{"formula": "In on Si's site near the interface of amorphous SiO2 on amorphous InGaZnO4", "case": "2.1 Å into the amorphous SiO2 from interface 2, at a site bonded to 4 O", "xc": "HISS", "remark": "one site in one model; shallow levels aren't counted; includes a wider rearrangement of the stack", "stable charge state q at EF = EV (amorphous InGaZnO₄) [e]": 1, "stable defect charge for the Fermi level at the bottom of the conduction band of amorphous InGaZnO₄ [e]": -1}
{"formula": "O interstitial near the amorphous Al₂O₃/amorphous InGaZnO₄ interface", "case": "0.5 Å past interface 2 into the amorphous InGaZnO₄, for q = +2 bound to 1 O + 1 Zn, for q = -2 bound to 1 Al + 2 In + 1 Zn", "xc": "r²SCAN", "remark": "one site in one model; shallow levels aren't counted; includes a wider rearrangement of the stack; its depth differs with its charge", "stable charge state q at EF = EV (amorphous InGaZnO₄) [e]": 1, "stable defect charge for the Fermi level at the bottom of the conduction band of amorphous InGaZnO₄ [e]": -2}